Calculated properties

| Crystal | Case | Functional | Remark | C_Q(¹⁷O) [MHz] |
|---|---|---|---|---|
| amorphous In-Ga-Zn oxide (In:Ga:Zn = 3:2:1) | O atom (bonded to 2 In and 1 Ga; 3.78 Å from the defect) at an O vacancy holding two H (charge 0; as two H on metals; the missing O was bonded to 2 In, 1 Ga and 1 Zn; nearest metals Zn at 1.7 Å, Ga at 2.0 Å, In at 2.8 Å, In at 2.8 Å and In at 3.2 Å) | HSE06 on r²SCAN geometries | such values missed their lab check; a learned potential made the glass; includes a lasting rearrangement of the glass | 3.88 |